## manganese hexafluorotitanate (P-1), biaxially strained by -3% in the (010) plane
r2SCAN results
remark: doubtful
electron band mass: 6.66 m_0

## BiAlSe (P21/m)
LDA results
remark: doubtful: it includes the strain energy of another functional's geometry
ΔH_f: -0.39 eV atom⁻¹